DFT results

formula & space group & case & functional & remark & result \\
\hline
α-quartz SiO2 & P3221 & tin at the silicon position (SnSi), defect charge -1, electron spin 1/2, point symmetry ~C1 & HSE06 hybrid DFT & a lower, rearranged state exists & combined contribution of all oxygen atoms to the net spin magnetisation 0.54 electrons; combined contribution of all silicon atoms to the net spin magnetisation 0.01 electrons; combined contribution of all tin atoms to the net spin magnetisation 0.44 electrons \\
monoclinic ZrO2 & P21/c & zirconium-site vacancy (VZr), defect charge -1, electron spin 1/2, point symmetry ~C1 & PBEsol on HSE06 geometries & the state is in doubt & combined contribution of all oxygen atoms to the net spin magnetisation 1.00 electrons; combined contribution of all zirconium atoms to the net spin magnetisation 0.00 electrons \\
wurtzite ZnO & P63mc & oxygen–zinc divacancy (VO–VZn), defect charge +1, electron spin 1/2, point symmetry ~C1 & HSE06 hybrid DFT & - & combined contribution of all oxygen atoms to the net spin magnetisation 0.98 electrons; combined contribution of all zinc atoms to the net spin magnetisation 0.02 electrons \\
anatase TiO2 & I41/amd & vacancy of Ti, charge -3, spin 1/2, about C2v symmetry & DD-PBE0 on HSE06 geometries & this charge is never the stable one & combined contribution of all oxygen atoms to the net spin magnetisation 1.07 electrons; combined contribution of all titanium atoms to the net spin magnetisation -0.07 electrons \\